Computed values

Q: What does r2SCAN+rVV10 give for the reaction C6H4N3* + H2 → benzotriazole + H* at a full inhibitor layer of benzotriazole (bound by benzotriazole + OH* → C6H4N3* + H2O; 3.6 per nm²) on a-Al2O3 with a surface OH coverage of 7.2 per nm² (surface cell area 1.11 nm²) (remark: this method missed its lab check on layers' densities and losses; includes a surface proton's move; one patch of a glass that a learned potential made; other bonds change too; the slab has a lower form)?
A: The activation barrier relative to the adsorbed state is 1.59 eV.